Computed values

With r2SCAN meta-GGA, we obtain for orthorhombic Y₃Ni₄Ge₂Si₂ (Immm) a nearest neighbours (Ni–Si) of 2.41 Å, a nearest neighbours (Ge–Ge) of 2.57 Å, a nearest neighbours (Y–Ni) of 2.83 Å and a nearest neighbours (Y–Ge) of 2.85 Å.

Calculations on NaNp2F8 (C2/m) with r2SCAN meta-GGA yield a net magnetic moment of 0.64 μB per atom.

With r2SCAN meta-GGA, we obtain for monoclinic La₃AgAl (C2/m) a formation energy of -0.27 eV per atom.

With r²SCAN+rVV10, we obtain for triclinic C₁₆H₁₆N₂O₅S (P1̄) an electrons per atom (filled shells, N 2p) of 3.9, a band centre from the valence band top (filled shells, N 2p) of -5.50 eV, an electrons per atom (filled shells, S 3p) of 1.5 and a band centre from the valence band top (filled shells, S 3p) of -7.67 eV.

Calculations on MnPdBr6 (C2/m) with HSE06 hybrid DFT yield a computed band gap of 1.02 eV.

Calculations on HfNi4Ir (F-43m) with r2SCAN meta-GGA yield a mean Bader charge (Hf) of 1.82 e, a mean Bader charge (Ni) of -0.22 e and a mean Bader charge (Ir) of -0.96 e.

Calculations on Rb3Pa2H2O5 (I4/mmm) with r2SCAN meta-GGA yield a states at the Fermi level of 0.87 per eV per atom.

When AlPO4 (phase not stated) is measured, the optical gap is 8.1 eV. With HSE06 hybrid DFT, we obtain for AlPO4 (P6222) a computed band gap of 7.42 eV.